First-principles data

- Ni3Cu4 (C2/m), +1% uniaxial strain along [010]: PET-OMat-S (machine-learned potential) energy difference ΔE with respect to the unstrained lattice 0.609 meV atom⁻¹, longitudinal stress in uniaxial tension (+) or compression (−) 1.666 GPa
- B11 AgTi (P4/nmm), ε_[100] = +0.75%, uniaxial: EAM (force field) energy difference ΔE with respect to the unstrained lattice 0.239 meV atom⁻¹, longitudinal stress in uniaxial tension (+) or compression (−) 0.555 GPa
- Mo2ReS3Se3, sheet, -0.75% biaxial strain in its plane: PET-MAD-S 1.6 (machine-learned potential) energy difference ΔE with respect to the unstrained lattice 1.610 meV atom⁻¹, average in-plane stress (tensile positive) -1.121 N/m
- PbS₂ (I4/mcm), under biaxial strain of +1% in the (100) plane: SCAN energy difference ΔE with respect to the unstrained lattice 0.985 meV atom⁻¹, mean in-plane stress (negative in compression) 0.678 GPa